Computed values

Compound; Case; Theory; Remark; Result
Cu_W substitutional defect at the coincidence-site interface of tetragonal-phase WSi2(110) and Ta-terminated WC-structured TaN(0001); Γ = 1/0.71 atoms/nm², 4:9 interface supercell, twisted by 0.2°, TaN lattice strained 3.1% and 2.3%; r2SCAN meta-GGA; "this method missed its lab check; an idealized interface, with no sites tried inside the TaN; the host has moments that may be an artifact; the conductor would break within itself first"; "Rice-Wang embrittlement energy per solute atom, signed negative for embrittlers and positive for cohesion enhancers, solute ending up on the TaN fracture surface 0.37 eV; shift in the work of separation per unit interface area due to segregation, for cleavage leaving the solute on TaN 0.08 J/m^2"
W at the Σ13 (431)[-111] symmetric tilt grain boundary in fcc Cu; one solute atom per 0.98 nm²; RPBE; only its sign in r2SCAN was checked against measurements; solute-induced change in the work of separation per solute atom in the Rice-Wang model, lowest-energy site on either fracture surface (negative = embrittling) -0.12 eV
Mn substituting for Co at the coincidence interface of Si-terminated CoSi2(111) with Ru(0001); one solute atom per 0.86 nm², matched at 7:13 surface cells, rotated by 5.2°, Ru strained by 2% and 2%; DFT (PBEsol); "the same calculation in r2SCAN missed its lab check; an idealized interface, with no sites tried inside the Ru; the conductor would break within itself first"; solute-induced change in the work of separation per solute atom in the Rice-Wang model, solute on the Ru side after fracture (negative = embrittling) 1.87 eV
interfacial Ca in the Cu(111)/Si3N4(0001) coincidence interface (beta polymorph of Si3N4); Γ = 1/0.50 atoms/nm², 9:1 interface supercell, twisted by 0°, Si3N4 lattice strained -0.3% and -0.3%; DFT (PBEsol); "the same calculation in r2SCAN missed its lab check; an idealized interface, with no sites tried inside the Si3N4; the conductor would break within itself first; the fracture surfaces are metastable"; solute-induced change in the work of separation per solute atom in the Rice-Wang model, solute on the Cu side after fracture (negative = embrittling) -1.42 eV
Cl substituting for Sc at the coincidence interface of Al3Sc(111) with N-terminated wurtzite AlN(000-1); one solute atom per 1.16 nm², matched at 4:13 surface cells, rotated by 13.9°, AlN strained by 3.2% and 3.2%; r2SCAN meta-GGA; "this method missed its lab check; an idealized interface, with no sites tried inside the AlN; a lower, rearranged form isn't counted; the conductor would break within itself first; the fracture surfaces are metastable"; "Rice-Wang embrittlement energy per solute atom, signed negative for embrittlers and positive for cohesion enhancers, solute ending up on the Al3Sc fracture surface -1.32 eV; shift in the work of separation per unit interface area due to segregation, for cleavage leaving the solute on Al3Sc -0.18 J/m^2"
substitutional Mo on the Al sublattice at the Σ9 (221)/[1-10] STGB in CsCl-type NiAl; 1 solute atom per 0.74 nm²; DFT (PBEsol); "not checked against measurements; the cut leaves faces that lie above the crystal's plain ones"; solute-induced change in the work of separation per solute atom in the Rice-Wang model, lowest-energy site on either fracture surface (negative = embrittling) 0.04 eV
Zr at the coincidence interface of Ir(111) with Ta-terminated WC-type TaN(0001); one solute atom per 1.02 nm², matched at 16:13 surface cells, rotated by 13.9°, TaN strained by 2.7% and 2.7%; RPBE; "the same calculation in r2SCAN missed its lab check; an idealized interface, with no sites tried inside the TaN; the conductor would break within itself first"; Rice-Wang embrittlement energy per solute atom, signed negative for embrittlers and positive for cohesion enhancers, solute ending up on the TaN fracture surface 1.89 eV
Ru at the Ir(111)/TiN(001) coincidence interface; Γ = 1/1.02 atoms/nm², 16:11 interface supercell, twisted by 4.3°, TiN lattice strained 3.6% and 0.3%; RPBE; "the same calculation in r2SCAN missed its lab check; an idealized interface, with no sites tried inside the TiN"; solute-induced change in the work of separation per solute atom in the Rice-Wang model, solute on the Ir side after fracture (negative = embrittling) -0.09 eV
Mg-doped Σ7 (321)[-111] symmetric tilt grain boundary in fcc Ir; 1 solute atom per 0.83 nm²; DFT (PBEsol); only its sign in r2SCAN was checked against measurements; solute-induced change in the work of separation per solute atom in the Rice-Wang model, lowest-energy site on either fracture surface (negative = embrittling) -1.72 eV
As_Si at the coincidence interface of tetragonal MoSi2(110) with wurtzite AlN(000-1) terminated by N; Γ = 1/0.71 atoms/nm², 4:9 interface supercell, twisted by 0.1°, AlN lattice strained -2.8% and -3.1%; RPBE; "the same calculation in r2SCAN missed its lab check; an idealized interface, with no sites tried inside the AlN; the conductor would break within itself first; the fracture surfaces are metastable; includes a transfer of charge that parted faces wouldn't have"; Rice-Wang embrittlement energy per solute atom, signed negative for embrittlers and positive for cohesion enhancers, solute ending up on the AlN fracture surface -3.12 eV
Au at the coincidence interface of Mo(110) with N-terminated TiN(111); one solute atom per 0.98 nm², matched at 14:13 surface cells, rotated by 0.8°, TiN strained by 0.2% and -2.7%; r2SCAN meta-GGA; "this method missed its lab check; an idealized interface, with no sites tried inside the TiN; the fracture surfaces are metastable"; "solute-induced change in the work of separation per solute atom in the Rice-Wang model, solute on the Mo side after fracture (negative = embrittling) -1.61 eV; change in ideal work of separation per area, solute remaining on the Mo surface -0.26 J/m^2"
Al at the coincidence interface of Mo(110) with two sheets of graphene; one solute atom per 1.12 nm², matched at 16:22 surface cells, rotated by 6.2°, graphene strained by -0.1% and -2.6%; rev-vdW-DF2; "the same calculation in r2SCAN missed its lab check; an idealized interface, with no sites tried inside the graphene"; solute-induced change in the work of separation per solute atom in the Rice-Wang model, solute on the Mo side after fracture (negative = embrittling) -0.20 eV